* Sn3Si2GeN8 (space group Cm, No. 8), at 10 GPa: hybrid DFT (HSE06) mean electron mass 0.32 m_e
* post-perovskite magnesium metagermanate (space group Cmcm, No. 63), at 4 GPa: DFT (r2SCAN) mean electron mass 0.32 m_e